Relaxed structures from a DFT study of one H2 molecule in amorphous SnO2

They can include metastable forms, forms that only their symmetry keeps from distorting, and reference structures, such as a clean host or a free molecule. Many lattices were held, and may come from another functional. Learned potentials proposed many of the starting structures, and made any amorphous part.

A cell of the film with one added H2 (2 H, 70 O and 35 Sn atoms), relaxed in r2SCAN+rVV10:
107
Lattice="11.4006 0.1175 -0.2385 0.1139 10.7982 -0.2036 -0.2348 -0.2068 10.6589" pbc="T T T"
O 1.657 6.619 -0.08
O 3.04 10.52 -0.045
O 7.059 0.5 0.102
O 4.083 4.765 0.128
Sn 2.358 8.469 0.199
Sn 7.953 7.123 0.259
O 0.223 4.181 0.424
Sn 10.571 9.785 0.504
Sn 2.151 4.838 0.617
O 9.733 6.065 0.878
Sn 5.742 4.194 1.056
O 7.409 3.146 1.18
O 6.685 5.951 1.22
O 9.626 2.234 1.255
Sn 0.233 2.339 1.348
Sn 3.666 1.194 1.408
O 6.776 8.398 1.403
O 2.222 2.738 1.47
Sn 7.217 10.346 1.558
O 0.995 8.768 1.816
O 0.154 0.407 1.935
O 9.205 9.873 1.944
O 3.474 7.633 2.023
O 5.295 10.687 2.074
O 4.882 2.648 2.155
O 1.373 5.542 2.452
Sn 5.439 7.101 2.511
H 9.02 7.688 2.576
O 4.809 5.146 2.69
O 11.257 3.559 2.832
Sn 10.746 5.536 2.773
Sn 8.488 2.842 2.855
H 8.509 7.225 2.881
O 2.887 0.247 3.052
O 7.512 0.886 3.239
Sn 1.852 7.328 3.179
O 8.956 4.814 3.412
Sn 1.108 10.558 3.383
O 11.152 7.388 3.49
Sn 4.905 3.507 4
O 6.954 6.695 4.037
O 5.175 8.515 3.955
Sn 4.676 10.492 4.024
O 9.784 1.855 4.083
O 6.956 3.399 4.069
O 1.912 9.005 4.284
O 10.871 10.196 4.35
Sn 8.849 0.113 4.502
O 1.15 1.458 4.657
O 4.595 1.642 4.818
O 8.519 8.981 4.787
Sn 11.206 3.151 4.877
O 2.932 6.834 4.872
O 3.107 3.708 5.012
O 0.171 5.029 5.163
Sn 7.623 4.988 5.16
Sn 10.492 8.405 5.181
O 5.373 4.967 5.316
Sn 6.602 8.075 5.504
O 6.113 10.111 5.537
O 3.366 10.489 5.687
Sn 2.789 1.796 5.849
O 9.41 3.762 5.826
Sn 3.584 5.38 6.106
Sn 2.698 8.525 6.118
O 8.123 0.886 6.213
O 9.752 6.849 6.235
O 0.789 7.866 6.43
O 1.248 2.933 6.628
O 7.24 6.404 6.627
O 4.702 7.67 6.628
O 7.158 3.833 6.948
Sn 0.237 5.888 7.071
O 10.134 9.412 7.207
Sn 8.7 2.587 7.305
O 10.459 1.574 7.436
O 2.177 5.817 7.404
O 7.427 8.802 7.446
Sn 6.772 -0.067 7.476
O 3.771 1.869 7.648
O 4.554 4.919 7.855
O 10.985 4.372 7.969
O 1.441 0.543 8.075
Sn 9.136 7.813 8.052
O 2.893 9.001 8.084
Sn 6.542 5.221 8.243
O 5.248 10.152 8.392
Sn 11.128 10.725 8.396
O 7.311 1.522 8.488
Sn 0.642 2.556 8.489
O 10.772 6.771 8.635
Sn 4.781 8.157 8.607
Sn 3.257 0.174 8.912
Sn 4.039 3.369 9.063
O 8.34 5.888 9.096
O 9.027 3.249 9.302
O 6.238 6.969 9.279
O 2.075 3.603 9.361
O 5.999 3.765 9.65
Sn 10.117 5.086 9.685
O 9.451 0.083 9.927
O 0.355 9.164 9.957
O 0.218 1.447 10.11
O 8.916 8.317 10.099
O 4.033 1.617 10.188
O 3.969 7.82 10.31
Sn 8.126 1.729 10.358

A cell of the film with one added H2 (2 H, 70 O and 35 Sn atoms), relaxed in r2SCAN+rVV10:
107
Lattice="11.4006 0.1175 -0.2385 0.1139 10.7982 -0.2036 -0.2348 -0.2068 10.6589" pbc="T T T"
O 1.685 6.635 -0.085
O 3.03 10.54 -0.058
O 7.067 0.497 0.115
O 4.074 4.776 0.131
Sn 2.387 8.48 0.2
Sn 7.955 7.13 0.264
O 0.207 4.206 0.453
Sn 10.585 9.763 0.525
Sn 2.143 4.853 0.629
O 9.712 6.106 0.922
Sn 5.742 4.182 1.034
O 7.418 3.154 1.173
O 6.654 5.953 1.175
O 9.632 2.24 1.272
Sn 3.666 1.195 1.398
Sn 0.236 2.344 1.357
O 2.226 2.751 1.48
O 6.853 8.375 1.484
Sn 7.231 10.34 1.568
O 1.007 8.77 1.821
O 0.156 0.406 1.931
O 3.483 7.615 2.014
O 9.221 9.868 1.974
O 4.893 2.638 2.137
O 5.299 10.664 2.059
O 1.361 5.556 2.458
Sn 5.458 7.083 2.514
O 4.817 5.134 2.683
O 11.259 3.578 2.83
Sn 10.73 5.548 2.787
Sn 8.474 2.839 2.861
O 2.879 0.21 3.017
O 7.511 0.888 3.239
Sn 1.854 7.333 3.175
O 8.941 4.81 3.413
Sn 1.104 10.549 3.376
O 11.103 7.413 3.469
Sn 4.892 3.511 3.98
O 6.979 6.694 4.015
O 5.152 8.483 3.958
Sn 4.653 10.456 3.997
O 9.792 1.853 4.063
O 6.945 3.379 4.089
O 1.923 9.002 4.284
O 10.894 10.197 4.371
Sn 8.872 0.099 4.472
O 1.148 1.47 4.615
O 4.53 1.627 4.738
O 8.532 8.967 4.763
Sn 11.193 3.16 4.861
O 2.922 6.829 4.872
O 3.103 3.712 5.012
O 0.152 5.045 5.157
Sn 7.617 4.992 5.151
Sn 10.489 8.398 5.183
O 5.374 4.95 5.317
Sn 6.619 8.075 5.477
O 6.133 10.112 5.482
O 3.365 10.493 5.683
Sn 2.755 1.798 5.824
O 9.41 3.753 5.816
Sn 3.585 5.384 6.104
Sn 2.699 8.523 6.121
O 8.187 0.871 6.198
H 5.695 1.695 6.304
O 9.747 6.852 6.254
O 0.79 7.857 6.428
O 1.214 2.926 6.61
O 7.228 6.406 6.617
O 4.699 7.676 6.623
H 5.978 2.067 6.898
O 7.195 3.852 6.976
Sn 0.228 5.884 7.079
O 10.139 9.412 7.221
Sn 8.736 2.591 7.318
Sn 6.794 -0.047 7.423
O 2.168 5.789 7.403
O 7.425 8.812 7.428
O 10.469 1.569 7.46
O 3.654 1.911 7.655
O 4.554 4.927 7.85
O 10.97 4.367 7.972
O 1.424 0.529 8.075
Sn 9.136 7.826 8.062
O 2.899 9.006 8.086
Sn 6.539 5.237 8.25
O 5.249 10.199 8.338
Sn 11.134 10.719 8.418
O 7.409 1.48 8.502
Sn 0.646 2.555 8.485
Sn 4.807 8.199 8.593
O 10.765 6.766 8.653
Sn 3.247 0.188 8.899
Sn 4.005 3.396 9.065
O 8.334 5.89 9.116
O 9.036 3.26 9.328
O 6.248 6.996 9.268
O 2.046 3.631 9.374
O 5.981 3.755 9.631
Sn 10.106 5.085 9.698
O 9.479 0.076 9.966
O 0.368 9.153 9.969
O 0.231 1.462 10.121
O 8.911 8.33 10.103
O 4.024 1.633 10.175
O 4.017 7.89 10.317
Sn 8.153 1.714 10.374

A cell of the film with one added H2 (2 H, 70 O and 35 Sn atoms), relaxed in r2SCAN+rVV10:
107
Lattice="11.4006 0.1175 -0.2385 0.1139 10.7982 -0.2036 -0.2348 -0.2068 10.6589" pbc="T T T"
O 4.388 8.532 -0.174
O 1.804 6.697 -0.1
O 2.869 10.658 -0.035
O 7.065 0.47 0.091
O 4.085 4.777 0.104
Sn 7.943 7.114 0.26
Sn 2.438 8.56 0.265
O 0.22 4.225 0.421
Sn 10.565 9.793 0.516
Sn 2.152 4.871 0.609
O 9.699 6.085 0.904
Sn 5.736 4.183 1.039
O 9.628 2.269 1.232
O 7.392 3.12 1.169
O 6.673 5.936 1.206
Sn 0.238 2.357 1.343
Sn 3.652 1.208 1.416
O 2.225 2.777 1.464
O 6.872 8.358 1.507
Sn 7.213 10.33 1.556
O 1.026 8.797 1.846
O 0.143 0.425 1.943
O 3.491 7.603 2.032
O 9.213 9.877 1.965
O 4.886 2.634 2.147
O 5.291 10.666 2.074
O 1.346 5.577 2.426
Sn 5.471 7.076 2.539
O 4.807 5.126 2.675
Sn 8.484 2.831 2.841
O 11.266 3.571 2.823
Sn 10.73 5.543 2.78
O 2.888 0.235 3.057
O 7.506 0.882 3.227
Sn 1.852 7.335 3.185
O 8.945 4.805 3.397
Sn 1.103 10.547 3.381
O 11.1 7.407 3.472
Sn 4.916 3.484 3.988
O 7.002 6.705 4.021
O 5.153 8.483 3.979
Sn 4.68 10.47 4.024
O 9.788 1.845 4.058
O 6.96 3.385 4.063
O 1.906 8.997 4.307
O 10.881 10.196 4.368
Sn 8.855 0.095 4.473
O 1.153 1.452 4.647
O 4.603 1.624 4.82
O 8.529 8.967 4.781
Sn 11.207 3.142 4.859
O 2.919 6.822 4.875
O 3.105 3.68 4.974
O 0.157 5.031 5.145
Sn 7.624 4.99 5.135
Sn 10.49 8.401 5.187
O 5.374 4.983 5.261
Sn 6.607 8.061 5.502
O 6.132 10.096 5.515
O 3.373 10.473 5.694
Sn 2.788 1.777 5.84
O 9.422 3.749 5.808
Sn 3.58 5.345 6.06
Sn 2.707 8.516 6.136
O 8.13 0.873 6.192
O 9.739 6.85 6.257
O 0.792 7.835 6.436
O 1.248 2.929 6.613
O 7.214 6.391 6.617
O 4.682 7.667 6.66
O 7.173 3.829 6.923
Sn 0.204 5.868 7.063
O 10.145 9.41 7.218
Sn 8.703 2.574 7.284
O 10.457 1.566 7.437
O 2.151 5.729 7.357
Sn 6.778 -0.075 7.457
O 7.425 8.789 7.461
O 3.739 1.841 7.651
O 4.572 4.763 7.746
O 10.965 4.36 7.963
O 1.431 0.535 8.08
Sn 9.154 7.826 8.075
O 2.874 8.98 8.125
Sn 6.523 5.201 8.218
O 5.234 10.172 8.338
Sn 11.133 10.725 8.414
O 7.318 1.513 8.474
Sn 0.643 2.556 8.473
H 3.142 6.396 8.694
O 10.774 6.747 8.661
Sn 4.777 8.184 8.65
Sn 3.245 0.167 8.927
Sn 4.035 3.332 9.056
O 8.314 5.903 9.091
O 8.999 3.256 9.294
H 3.634 6.437 9.281
O 6.153 6.903 9.308
O 2.071 3.607 9.36
O 5.992 3.76 9.638
Sn 10.072 5.063 9.68
O 9.447 0.083 9.933
O 0.343 9.156 9.979
O 0.189 1.48 10.104
O 8.895 8.325 10.105
O 4.061 1.606 10.194
Sn 8.119 1.716 10.349

A cell of the film with one added H2 (2 H, 70 O and 35 Sn atoms), relaxed in r2SCAN+rVV10:
107
Lattice="11.4006 0.1175 -0.2385 0.1139 10.7982 -0.2036 -0.2348 -0.2068 10.6589" pbc="T T T"
O 3.107 10.442 -0.069
O 1.502 6.555 -0.024
Sn 2.296 8.404 0.125
H 5.455 9.322 0.059
O 7.093 0.521 0.169
O 4.062 4.73 0.157
Sn 7.964 7.136 0.28
O 0.187 4.17 0.461
Sn 10.58 9.766 0.495
Sn 2.134 4.802 0.64
O 9.732 6.124 0.93
Sn 5.739 4.18 1.062
O 7.434 3.179 1.19
O 6.638 5.965 1.167
O 9.626 2.197 1.288
Sn 3.679 1.167 1.395
Sn 0.224 2.321 1.356
O 2.217 2.712 1.466
O 6.912 8.356 1.576
Sn 7.279 10.333 1.614
O 1.01 8.74 1.769
O 0.181 0.383 1.924
O 3.52 7.609 1.971
O 9.254 9.852 1.961
O 5.337 10.667 2.1
O 4.888 2.626 2.161
O 1.401 5.51 2.495
Sn 5.476 7.068 2.557
O 4.837 5.122 2.711
O 11.257 3.555 2.838
Sn 10.758 5.536 2.789
Sn 8.496 2.852 2.873
O 2.901 0.236 3.035
Sn 1.88 7.33 3.123
O 7.551 0.897 3.262
O 8.964 4.819 3.419
O 11.118 7.409 3.439
Sn 1.118 10.577 3.391
Sn 4.924 3.499 4.018
O 7.007 6.7 4.046
O 5.154 8.489 3.977
Sn 4.679 10.486 4.024
O 9.797 1.876 4.114
O 6.971 3.4 4.098
O 1.91 8.995 4.24
O 10.895 10.214 4.373
Sn 8.876 0.135 4.544
O 1.165 1.481 4.645
O 4.597 1.641 4.827
O 2.916 6.831 4.846
O 8.526 8.993 4.756
Sn 11.206 3.169 4.887
O 3.123 3.72 5.027
Sn 10.483 8.393 5.133
O 0.163 5.047 5.158
Sn 7.641 5.004 5.179
O 5.387 4.983 5.321
Sn 6.615 8.084 5.493
O 6.131 10.126 5.497
O 3.346 10.492 5.658
Sn 2.789 1.814 5.846
O 9.409 3.79 5.853
Sn 3.599 5.407 6.106
Sn 2.683 8.523 6.08
O 8.112 0.928 6.221
O 9.742 6.856 6.216
O 0.774 7.875 6.399
O 1.237 2.948 6.631
O 4.686 7.652 6.599
O 7.249 6.427 6.655
O 7.15 3.86 6.977
Sn 0.23 5.908 7.064
O 10.116 9.428 7.187
Sn 8.69 2.621 7.337
Sn 6.755 -0.032 7.445
O 10.443 1.596 7.435
O 2.172 5.84 7.39
O 7.416 8.838 7.415
O 3.759 1.884 7.646
O 4.548 4.934 7.866
O 10.99 4.407 7.996
Sn 9.104 7.832 8.025
O 2.871 9.028 8.036
O 1.419 0.561 8.06
Sn 6.532 5.248 8.274
O 5.211 10.164 8.292
Sn 11.109 10.733 8.377
O 7.305 1.524 8.509
Sn 0.623 2.57 8.493
O 10.748 6.813 8.615
Sn 4.745 8.154 8.566
Sn 3.23 0.18 8.886
Sn 4.025 3.38 9.067
O 8.335 5.881 9.143
O 9.045 3.26 9.326
O 6.248 7.034 9.273
O 2.061 3.605 9.368
O 5.982 3.767 9.658
Sn 10.152 5.149 9.717
O 9.459 0.086 9.933
O 0.351 9.166 9.927
O 0.223 1.443 10.111
O 3.765 7.518 10.091
O 8.899 8.335 10.082
O 4.02 1.602 10.178
H 5.59 9.647 10.326
Sn 8.145 1.74 10.371

A cell of the film with one added H2 (2 H, 70 O and 35 Sn atoms), relaxed in r2SCAN+rVV10:
107
Lattice="11.4006 0.1175 -0.2385 0.1139 10.7982 -0.2036 -0.2348 -0.2068 10.6589" pbc="T T T"
O 3.012 10.483 -0.052
O 7.34 0.256 0.13
O 1.611 6.644 0.078
O 4.06 4.763 0.163
Sn 2.362 8.482 0.231
Sn 7.965 7.077 0.295
O 0.214 4.199 0.486
Sn 10.561 9.803 0.595
Sn 2.142 4.857 0.698
Sn 5.743 4.162 1.046
O 9.705 6.044 0.968
O 9.663 2.247 1.238
O 7.427 3.086 1.2
O 6.699 5.892 1.251
Sn 3.567 1.181 1.417
Sn 0.246 2.351 1.369
O 6.839 8.306 1.491
O 2.191 2.804 1.604
Sn 7.144 10.256 1.628
O 1.011 8.806 1.883
O 5.167 10.631 1.865
O 0.18 0.427 1.973
O 4.883 2.601 2.117
O 3.499 7.625 2.053
O 9.184 10.008 2.074
O 1.371 5.528 2.565
Sn 5.453 7.071 2.565
O 4.796 5.114 2.694
Sn 8.659 3.102 2.799
O 11.044 3.576 2.863
Sn 10.766 5.614 2.897
O 2.909 0.328 3.146
Sn 1.871 7.351 3.202
Sn 1.126 10.562 3.427
O 8.921 5.003 3.487
O 11.134 7.467 3.54
O 6.987 0.307 3.634
O 5.247 8.589 3.938
O 9.611 1.794 3.982
O 7.007 3.372 3.989
Sn 4.924 3.475 3.961
Sn 4.908 10.581 3.982
O 6.902 6.687 4.059
O 1.91 9.007 4.327
O 10.87 10.235 4.415
Sn 8.782 0.038 4.471
O 1.109 1.5 4.647
O 4.673 1.673 4.862
Sn 11.183 3.118 4.915
O 3.003 6.851 4.866
O 8.554 8.906 4.878
O 3.113 3.692 4.973
O 0.152 5.014 5.175
Sn 7.549 4.974 5.165
O 5.395 4.882 5.322
Sn 10.545 8.448 5.285
Sn 6.645 8.079 5.527
O 6.049 10.032 5.738
O 3.414 10.536 5.656
Sn 2.81 1.787 5.83
O 9.414 3.671 5.787
Sn 3.591 5.363 6.078
Sn 2.782 8.569 6.106
O 8.162 0.821 6.257
O 9.807 6.865 6.331
O 0.872 7.847 6.463
O 1.264 2.928 6.636
O 7.24 6.393 6.626
O 4.726 7.662 6.658
O 7.208 3.838 6.978
Sn 0.251 5.879 7.105
Sn 8.722 2.552 7.316
O 10.207 9.41 7.275
O 2.181 5.716 7.392
Sn 6.958 10.676 7.36
O 10.481 1.568 7.496
O 7.496 8.762 7.572
O 3.767 1.924 7.651
O 4.565 4.964 7.834
O 10.927 4.357 7.959
O 1.447 0.545 8.057
O 2.936 9.035 8.072
Sn 9.224 7.831 8.155
Sn 6.555 5.244 8.251
O 7.374 1.494 8.53
Sn 0.653 2.577 8.499
O 5.284 10.186 8.527
Sn 11.207 10.721 8.453
Sn 4.806 8.176 8.638
O 10.834 6.745 8.721
Sn 3.25 0.188 8.899
Sn 3.939 3.464 9.046
O 8.365 5.904 9.126
O 9.027 3.245 9.336
O 6.248 6.967 9.328
O 1.99 3.752 9.368
O 5.945 3.82 9.64
Sn 10.12 5.067 9.724
O 9.546 0.087 9.967
O 0.352 9.144 10.026
O 0.314 1.465 10.143
H 5.795 1.929 10.061
O 3.646 1.715 10.18
O 8.975 8.298 10.221
O 3.92 7.727 10.276
H 5.828 1.292 10.45
Sn 8.195 1.67 10.38

A cell of the film with one added H2 (2 H, 70 O and 35 Sn atoms), relaxed in r2SCAN+rVV10:
107
Lattice="11.4006 0.1175 -0.2385 0.1139 10.7982 -0.2036 -0.2348 -0.2068 10.6589" pbc="T T T"
O 2.941 10.542 -0.105
O 1.626 6.644 -0.029
O 4.068 4.781 0.065
O 7.024 0.649 0.179
Sn 7.94 7.077 0.243
Sn 2.322 8.506 0.186
O 0.212 4.203 0.422
Sn 10.501 9.848 0.521
Sn 2.148 4.857 0.603
O 9.692 6.051 0.912
Sn 5.729 4.212 0.989
O 7.557 3.425 1.055
O 9.632 2.229 1.162
O 6.625 5.965 1.207
Sn 0.226 2.352 1.302
Sn 3.606 1.189 1.361
O 6.797 8.345 1.385
O 2.195 2.786 1.49
Sn 7.086 10.284 1.506
O 0.982 8.809 1.825
O 5.125 10.626 1.839
O 0.143 0.433 1.914
O 3.461 7.647 1.993
O 9.11 10.075 1.969
H 7.031 1.803 2.083
O 4.915 2.635 2.065
O 1.359 5.534 2.477
Sn 5.409 7.105 2.515
O 4.744 5.141 2.637
Sn 8.692 3.171 2.719
H 7.072 1.543 2.795
O 11 3.57 2.801
Sn 10.775 5.625 2.846
O 2.885 0.353 3.089
Sn 1.853 7.351 3.152
Sn 1.114 10.562 3.355
O 8.939 5.056 3.464
O 11.136 7.47 3.496
O 7.006 10.705 3.483
O 9.521 1.788 3.922
O 7.01 3.442 3.917
Sn 4.916 3.512 3.915
O 6.897 6.724 3.987
O 5.127 8.537 3.953
Sn 4.875 10.544 3.953
O 1.885 9.011 4.275
O 10.841 10.223 4.325
Sn 8.749 0.002 4.41
O 1.086 1.505 4.579
O 4.681 1.671 4.779
O 2.938 6.829 4.823
Sn 11.176 3.11 4.871
O 3.125 3.699 4.947
O 8.566 8.879 4.872
O 0.17 5.002 5.115
Sn 7.545 5.018 5.102
Sn 10.548 8.446 5.245
O 5.387 4.934 5.257
Sn 6.633 8.08 5.477
O 3.383 10.539 5.587
O 9.43 3.669 5.744
Sn 2.812 1.787 5.76
O 5.959 9.978 5.774
Sn 2.771 8.563 6.045
Sn 3.599 5.387 6.059
O 8.109 0.789 6.195
O 9.817 6.845 6.28
O 0.867 7.847 6.427
O 1.267 2.91 6.578
O 7.234 6.405 6.581
O 4.665 7.573 6.62
O 7.203 3.845 6.883
Sn 0.261 5.878 7.053
Sn 8.685 2.52 7.22
O 10.193 9.403 7.218
Sn 6.923 10.659 7.349
O 10.462 1.558 7.398
O 2.183 5.703 7.38
O 3.759 1.86 7.596
O 7.483 8.75 7.551
O 4.575 4.877 7.781
O 10.982 4.371 7.928
O 2.924 9.034 8.01
O 1.434 0.542 8.064
Sn 9.205 7.822 8.095
Sn 6.551 5.201 8.203
Sn 0.646 2.554 8.432
Sn 11.14 10.738 8.402
O 7.287 1.53 8.455
O 5.281 10.119 8.516
Sn 4.766 8.128 8.586
O 10.809 6.755 8.679
Sn 3.268 0.171 8.87
Sn 4.005 3.367 9.005
O 8.343 5.904 9.081
O 9.022 3.265 9.213
O 6.191 6.904 9.275
O 2.047 3.599 9.352
O 5.974 3.734 9.592
Sn 10.108 5.071 9.665
O 9.404 0.09 9.882
O 0.291 9.169 9.978
O 0.194 1.473 10.076
O 3.974 1.63 10.15
O 8.916 8.32 10.167
Sn 8.121 1.786 10.299
O 3.908 7.815 10.267

A cell of the film (70 O and 35 Sn atoms), relaxed in r2SCAN+rVV10:
105
Lattice="11.4006 0.1175 -0.2385 0.1139 10.7982 -0.2036 -0.2348 -0.2068 10.6589" pbc="T T T"
O 2.958 10.544 -0.088
O 1.647 6.645 -0.021
O 7.05 0.562 0.134
O 4.086 4.772 0.11
Sn 2.343 8.505 0.2
Sn 7.958 7.092 0.267
O 0.227 4.209 0.437
Sn 10.519 9.845 0.537
Sn 2.161 4.859 0.627
O 9.708 6.057 0.93
Sn 5.734 4.178 1.04
O 9.645 2.268 1.184
O 7.443 3.182 1.184
O 6.675 5.928 1.219
Sn 0.239 2.358 1.327
Sn 3.616 1.185 1.385
O 6.844 8.349 1.445
O 2.208 2.785 1.5
Sn 7.101 10.32 1.534
O 1.017 8.808 1.842
O 0.155 0.435 1.934
O 5.125 10.581 1.857
O 3.495 7.615 2.022
O 9.131 10.067 1.982
O 4.902 2.605 2.124
O 1.373 5.538 2.495
Sn 5.451 7.092 2.531
O 4.799 5.124 2.68
Sn 8.665 3.11 2.772
O 11.058 3.57 2.826
Sn 10.779 5.611 2.856
O 2.901 0.363 3.12
Sn 1.875 7.349 3.173
Sn 1.127 10.564 3.375
O 8.94 5.007 3.461
O 11.14 7.463 3.501
O 6.964 0.309 3.582
O 5.222 8.572 3.931
O 9.6 1.798 3.958
O 7.02 3.383 3.979
Sn 4.936 3.484 3.958
O 6.917 6.697 4.025
Sn 4.907 10.575 3.962
O 1.899 9.01 4.293
O 10.845 10.226 4.333
Sn 8.754 0.039 4.422
O 1.097 1.489 4.626
O 4.681 1.67 4.848
O 2.975 6.84 4.85
O 8.547 8.908 4.834
Sn 11.188 3.116 4.888
O 3.129 3.694 4.969
O 0.17 5.012 5.139
Sn 7.562 4.994 5.136
Sn 10.539 8.454 5.239
O 5.401 4.91 5.301
Sn 6.643 8.075 5.5
O 3.412 10.526 5.624
O 6.049 10.028 5.705
Sn 2.811 1.778 5.797
O 9.433 3.682 5.774
Sn 3.604 5.371 6.079
Sn 2.772 8.567 6.073
O 8.154 0.808 6.226
O 9.809 6.864 6.283
O 0.861 7.854 6.429
O 1.273 2.923 6.603
O 7.247 6.398 6.609
O 4.706 7.622 6.629
O 7.21 3.842 6.929
Sn 0.261 5.89 7.067
O 10.195 9.414 7.231
Sn 8.705 2.537 7.266
Sn 6.939 10.68 7.339
O 10.479 1.573 7.433
O 2.189 5.725 7.39
O 7.488 8.764 7.535
O 3.764 1.875 7.628
O 4.582 4.902 7.825
O 10.985 4.374 7.95
O 2.925 9.023 8.045
O 1.449 0.545 8.074
Sn 9.208 7.83 8.105
Sn 6.564 5.212 8.237
O 7.3 1.534 8.478
Sn 0.664 2.565 8.461
O 5.282 10.133 8.473
Sn 11.041 -0.056 8.623
Sn 4.784 8.142 8.604
O 10.816 6.761 8.682
Sn 3.279 0.177 8.886
Sn 4.029 3.374 9.04
O 8.358 5.91 9.103
O 9.019 3.266 9.269
O 6.219 6.932 9.298
O 2.068 3.616 9.37
O 6.001 3.747 9.64
Sn 10.121 5.078 9.686
O 9.433 0.1 9.911
O 0.309 9.17 9.993
O 0.225 1.473 10.1
O 3.998 1.629 10.176
O 8.934 8.324 10.171
Sn 8.118 1.758 10.336
O 3.939 7.828 10.295

A cell of the film with one added H2 (2 H, 70 O and 35 Sn atoms), relaxed in r2SCAN+rVV10:
107
Lattice="10.9982 0.0395 -0.393 0.0413 11.0109 -0.1731 -0.3958 -0.1742 11.2457" pbc="T T T"
Sn 7.732 5.011 -0.217
Sn 5.089 8.846 -0.173
O 4.223 10.725 -0.155
Sn 1.05 2.13 0.141
O 2.034 6.352 0.117
O 8.1 6.833 0.446
O 9.642 8.791 0.709
Sn 7.634 1.9 0.75
O 3.463 4.229 0.761
O 1.9 8.909 0.877
O 7.692 10.961 0.897
O 5.675 2.208 1.04
O 5.016 7.012 1.045
O 1.204 0.369 1.094
Sn 1.006 5.088 1.263
Sn 3.115 10.792 1.538
O 7.752 4.01 1.554
O 10.285 5.532 1.661
O 4.664 9.42 1.797
O 1.046 3.066 1.879
Sn 0.308 9.617 1.936
Sn 9.333 7.26 2.094
O 10.016 0.066 2.559
O 3.667 1.498 2.644
Sn 7.986 10.612 2.821
O 7.727 1.879 2.897
Sn 4.434 7.765 2.851
O 2.074 5.082 2.971
O 7.824 8.564 2.977
O 1.988 10.186 3.089
Sn 5.581 2.095 3.347
O -0.078 8.168 3.311
Sn 2.396 3.066 3.424
Sn 8.405 3.98 3.475
O 8.406 6.037 3.49
O 2.582 7.554 3.491
O 6.042 0.031 3.624
O 10.188 3.041 3.721
O 4.236 3.693 3.843
O 5.644 6.593 3.897
Sn 10.526 1.007 4.251
O 6.589 3.722 4.262
O 1.554 1.565 4.402
O 4.327 9.008 4.505
Sn 1.842 6.111 4.674
Sn 7.42 7.379 4.674
Sn 2.284 9.303 4.841
O 8.779 0.018 4.886
Sn 5.247 4.98 5.122
O 1.802 4.008 5.306
Sn 5.339 10.542 5.311
O 5.16 1.586 5.367
O -0.008 5.862 5.428
O 0.742 10.54 5.446
O 9.137 8.018 5.476
O 8.831 4.128 5.626
O 6.833 9.158 5.61
O 3.498 5.84 5.88
O 1.6 7.793 5.935
Sn -0.178 3.873 5.997
O 6.806 5.992 6.11
O 3.346 10.656 6.088
Sn 1.849 1.088 6.407
Sn 8.662 9.802 6.375
O -0.07 1.912 6.456
Sn -0.167 7.361 6.868
O 5.001 4.124 6.962
O 10.566 9.312 7.004
O 3.185 2.379 7.116
O 6.142 0.214 7.289
Sn 5.309 2.144 7.324
Sn 2.937 4.384 7.315
Sn 7.974 4.856 7.368
O 9.589 6.145 7.461
O 9.149 0.387 7.73
O 0.928 4.311 7.698
O 7.128 2.926 7.785
H 5.46 6.97 7.908
H 4.824 7.341 8.052
O 7.953 8.955 8.228
O 1.466 0.701 8.344
O 9.497 3.701 8.27
O 0.973 6.83 8.595
O 4.587 9.721 8.839
Sn 8.595 1.986 8.877
Sn 6.512 10.187 8.889
Sn -0.079 10.538 8.895
O 4.628 1.62 9.229
Sn -0.172 5.144 9.222
O 7.609 5.733 9.206
O 3.206 4.445 9.3
Sn 3.107 0.064 9.415
O 1.698 9.649 9.45
O 10.298 9.068 9.71
O 10.283 1.183 9.832
O 7.262 0.795 9.894
O 3.402 7.522 10.059
Sn 8.587 7.848 10.118
O 10.183 6.525 10.223
Sn 1.11 7.907 10.333
O 6.568 8.752 10.389
O 2.468 1.655 10.661
O 8.201 2.981 10.654
O 5.392 4.504 10.668
Sn 4.124 2.852 10.81
O 0.282 3.873 10.764
Sn 3.587 5.686 10.916
